Calculated properties

transition-state theory on rev-vdW-DF2 on r²SCAN+rVV10 geometries run on amorphous MgAl2O4, one H2O molecule (remark: not checked against measurements; a learned potential made the glass; for the intact gas, which may also react with the glass; may be too low, as a cell with no path isn't counted; uncertain by an order of magnitude or more; a real film may be far more permeable; in some cells the gas reacts beyond the saddle) finished: log10 of the permeation coefficient in mol/(m·s·Pa) (low-pressure limit, 25 °C, median of 2 cells) = -60.7, log10 of the permeation coefficient in mol/(m·s·Pa) (low-pressure limit, 200 °C, median of 2 cells) = -44.4, log10 of the permeation coefficient in mol/(m·s·Pa) (low-pressure limit, 400 °C, median of 2 cells) = -36.1